Simulation summary

Q: What does rev-vdW-DF2 give for Zr4I8BrCl3 (Cm)?
A: The density of states N(E) averaged over approximately EF ± 0.4 eV is 0.602 states/eV per atom and the ΔH_mix relative to ZrI2Cl (Amm2) and ZrI2Br (Amm2) is 0.147 meV/atom.

Q: What does BEEF-vdW give for a substitutional Cd impurity at the Li site in Li2BaMg2Si2 (R-3m, #166) (1/14 substitution)?
A: The density of states N(E) averaged over approximately EF ± 0.4 eV is 0.172 states/eV per atom.

Task: estimate the DFT (r2SCAN) result for a neutral Pd vacancy defect (site 4 of 4) in TaPd9Ga2 (P4/mmm, #123) (48-site supercell) (remark: doubtful: the cells may differ in a second way, such as a distortion that only some of them made, so their differences needn't come from the stated change).
Answer: density of states N(E) averaged over approximately EF ± 0.4 eV 0.358 states/eV per atom

Q: What does GAM give for a substitutional Pb impurity at the Nb site (12-fold site) in Nb3B2 (P4/mbm, #127) (16.7% Pb-doped)?
A: The density of states N(E) averaged over approximately EF ± 0.4 eV is 0.473 states/eV per atom.

Task: estimate the DFT (r2SCAN) result for Cu substituting for Ni in YRh2NiB (P2/m) (1 in 6).
Answer: density of states N(E) averaged over approximately EF ± 0.4 eV 0.267 states/eV per atom

Task: estimate the WC result for a substitutional Cl impurity at the N site in CaRhN (P4/mmm, #123) (1/8 substitution).
Answer: density of states N(E) averaged over approximately EF ± 0.4 eV 0.450 states/eV per atom

Task: estimate the MS0 result for Al substituting for Pt (next to 1 Au, 10 Pt and 1 Sn) in Pt4AuSn (P21/m) (1 in 16).
Answer: density of states N(E) averaged over approximately EF ± 0.4 eV 0.466 states/eV per atom

Q: What does DFT (PBEsol) give for a neutral Sn vacancy defect (site 1 of 3) in Ca2AgZn3Sn4 (P-4m2, #115) (30-site supercell) (remark: doubtful: it relaxed to a cell whose proportions differ from the given one's by over 8%)?
A: The density of states N(E) averaged over approximately EF ± 0.4 eV is 0.347 states/eV per atom.

Q: What does DFT (r2SCAN) give for S substituting for Se (site 2 of 8) in V9Se8 (P1) (1 in 16)?
A: The density of states N(E) averaged over approximately EF ± 0.4 eV is 0.603 states/eV per atom.

Q: What does r²SCAN-L give for a neutral Ta vacancy defect (site 1 of 3) in Ta5CN4 (P-6m2, #187) (40-site supercell)?
A: The density of states N(E) averaged over approximately EF ± 0.4 eV is 0.262 states/eV per atom.

Task: estimate the DFT (PBEsol) result for a neutral Ge vacancy defect (site 1 of 12) in SnGe6Si (Cm, #8) (32-site supercell).
Answer: density of states N(E) averaged over approximately EF ± 0.4 eV 0.207 states/eV per atom

Task: estimate the hybrid DFT (HSE06) result for a neutral Se vacancy defect (site 2 of 2) in Y4AsSe3 (Cmmm, #65) (32-site supercell).
Answer: density of states N(E) averaged over approximately EF ± 0.4 eV 0.384 states/eV per atom

Task: estimate the DFT (r2SCAN) result for Ca3Cu2Ga9 (C2/m, #12).
Answer: density of states N(E) averaged over approximately EF ± 0.4 eV 0.229 states/eV per atom

Task: estimate the r²SCAN+SOC result for perovskite SrIrO3.
Answer: density of states N(E) averaged over approximately EF ± 0.4 eV 0.508 states/eV per atom

Q: What does DFT (PBEsol) give for a neutral Pt-on-Pd antisite in FePtPdNi (I-4m2, #119) (32-site supercell)?
A: The density of states N(E) averaged over approximately EF ± 0.4 eV is 1.054 states/eV per atom, the DOS spin polarization near EF is -29.94 %, the total magnetic moment per cell is 34.09 μ_B and the max. atomic spin moment ms is 3.089 μ_B.

Q: What does DFT (PBEsol) give for a neutral W vacancy defect (site 3 of 3) in Ta3W2Mo (Cmmm, #65) (36-site supercell)?
A: The density of states N(E) averaged over approximately EF ± 0.4 eV is 0.763 states/eV per atom.

Q: What does DFT (PBEsol) give for a neutral Ir-on-Fe antisite in Sc2Fe3Ir (R-3m) (24-atom cell)?
A: The density of states N(E) averaged over approximately EF ± 0.4 eV is 0.920 states/eV per atom, the DOS spin polarization near EF is -15.31 %, the total magnetic moment per cell is 17.25 μ_B and the max. atomic spin moment ms is 1.803 μ_B.

Task: estimate the r²SCAN+SOC result for LaPo (Fm-3m, #225).
Answer: density of states N(E) averaged over approximately EF ± 0.4 eV 0.745 states/eV per atom

Q: What does TM give for La8SbPTe6 (C2/m, #12)?
A: The density of states N(E) averaged over approximately EF ± 0.4 eV is 0.538 states/eV per atom.

Q: What does DFT (PBEsol) give for a neutral P vacancy defect in HfRh6SiP3 (P-6, #174) (33-site supercell)?
A: The density of states N(E) averaged over approximately EF ± 0.4 eV is 0.496 states/eV per atom.

Task: estimate the DFT (r2SCAN) result for the neutral Ba self-interstitial in Ba2ScIrO6 (Fm-3m, #225) (30-site supercell).
Answer: density of states N(E) averaged over approximately EF ± 0.4 eV 0.244 states/eV per atom, DOS spin polarization near EF -72.59 %, total magnetic moment per cell 4 μ_B and max. atomic spin moment ms 0.857 μ_B

Q: What does DFT (PBEsol) give for LaY2Ni9 (C2/m, #12)?
A: The density of states N(E) averaged over approximately EF ± 0.4 eV is 0.992 states/eV per atom.

Task: estimate the r²SCAN+SOC result for neutral N at an interstitial site in Ag14GaGe (Amm2, #38) (32-site supercell).
Answer: density of states N(E) averaged over approximately EF ± 0.4 eV 0.262 states/eV per atom

Task: estimate the DFT (PBEsol) result for a substitutional Ga impurity at the In site (site 1 of 2) in Sr9In3O2 (P-3, #147) (1/9 substitution).
Answer: density of states N(E) averaged over approximately EF ± 0.4 eV 0.825 states/eV per atom